Simulation summary

Task: estimate the BLYP result for Pb4C3Ge (space group Amm2) (-3% biaxial strain in the (010) plane, other dimensions held).
Answer: calculated band gap 0.00 eV

Task: estimate the GW (G₀W₀@PBE) result for zinc-blende GaN (space group F-43m) (+0.8% biaxial strain in the (001) plane).
Answer: calculated band gap 2.81 eV
Experimentally, unstrained GaN (zincblende, F-43m) has a band gap of 3.3 eV (0 K, direct).